Simulation summary

* W-Ti-Ru-Ni compound WTiRuNi (#47): PET-OMat-S (machine-learned potential) bulk modulus 217 GPa
* Mg2Zn4SeTe5 (#156): r2SCAN (remark: without LO-TO splitting) highest Γ-point phonon frequency 299 cm⁻¹
* Ta-Co-Ru compound Ta2CoRu5 (#139), 3 GPa: HSE06 (remark: without LO-TO splitting) highest Γ-point phonon frequency 259 cm⁻¹
* CsRbTlInO4 (#10): MACE-MPA-0 (machine-learned potential) Hill shear modulus 31.12 GPa, modulus of elasticity (Hill average) 81.85 GPa, highest Γ-point phonon frequency of the simulation cell 419.9 cm⁻¹, alloy formation enthalpy from the P2/m parent compounds Rb2TlInO4 and Cs2TlInO4 -1.083 meV/atom, polycrystalline Poisson's ratio ν (Hill average) 0.315, longitudinal wave velocity of the polycrystalline aggregate 4.032 km s⁻¹
* Li2MgZnH6 (lithium magnesium zinc hydride) (#146): vdW-DF2 (remark: doubtful: the cell and its end members may not have kept one structure) alloy formation enthalpy from the R3c parent compounds LiMgH3 and LiZnH3 41.81 meV/atom
* HfZrCB (#123): PBEsol average DOS within approximately ±0.2 eV of the Fermi level 0.351 states/eV per atom, mean magnitude of the group velocity on the Fermi surface 6.816 10⁵ m/s, Hill shear modulus 132.8 GPa, modulus of elasticity (Hill average) 328.3 GPa, C11 367.9 GPa, C12 163.7 GPa
* In2BP3 (#119), (001)-plane biaxial strain: -3.6%, cell clamped out of plane: rev-vdW-DF2 calculated bandgap energy 0.2 eV
* CaCdSe2 (calcium cadmium selenide) (#123): vdW-DF-cx (remark: without LO-TO splitting) highest Γ-point phonon frequency 216 cm⁻¹
* Co2ZnSi2 (P4/mbm): PBEsol (remark: without LO-TO splitting) highest Γ-point phonon frequency 443 cm⁻¹
* Mg-Sc-Ir compound MgSc3Ir2 (#123): PET-MAD-S 1.6 (machine-learned potential) bulk modulus 73 GPa
* HfNbCSn (#187): PBEsol ΔH_f -0.7 eV/atom
* RbScF2BrCl (I4/mmm): LDA ΔH_f -3.2 eV/atom
* B4N3P (Cm), -1.5% biaxial strain in the (001) plane: LDA (VWN) calculated bandgap energy 0.5 eV
* InAlPAs (#160), (0001)-plane biaxial strain: +0.5%: r2SCAN (remark: without LO-TO splitting) highest Γ-point phonon frequency 418 cm⁻¹
* TlBiF4 (thallium bismuth fluoride) (#166): vdW-DF3-opt2 calculated minimum vertical band gap 3.876 eV
* ordered BeS0.5Se0.5 (#115), (100)-plane biaxial strain: +2%, cell clamped out of plane: AM05 calculated bandgap energy 2.4 eV
* KPt2P2 (potassium platinum phosphide) (#139): HSE06 average DOS within approximately ±0.2 eV of the Fermi level 0.303 states/eV per atom
* Ru-Pt-Ga compound RuPtGa2 (#123): LDA (VWN) average DOS within approximately ±0.2 eV of the Fermi level 0.304 states/eV per atom
* Zn-La-Ag compound ZnLaAg2 (#166), in the MgLaAg2 lattice: WC (remark: without LO-TO splitting) highest Γ-point phonon frequency 152 cm⁻¹
* Ta-Au compound TaAu2 (#139), in the HfAu2 lattice: r2SCAN average DOS within approximately ±0.2 eV of the Fermi level 0.783 states/eV per atom, mean magnitude of the group velocity on the Fermi surface 3.793 10⁵ m/s, orientationally averaged unscreened plasma frequency 4.360 eV, ħω_p,ab 4.422 eV, Drude plasma energy ħω_p along the c axis 4.235 eV, direction-averaged ρλ 11.29 10⁻¹⁶ Ω m²
* Zn4Si3GeN8 (#1), 3 GPa: PBE0 calculated minimum vertical band gap 5.468 eV
* La4S2TeSeH4 (C2/m), +0.75% biaxial strain in the (010) plane: PBEsol lowest zone-centre optic mode frequency (negative when imaginary) 81.14 cm⁻¹, direction-averaged optical dielectric constant 8.509, static refractive index n(0) averaged over directions 2.917
* CaAu2P (Cm): TM ΔH_f -0.5 eV/atom
* BaAuZn2Sn (I4mm): PBEsol average volume per atom 23 A^3/atom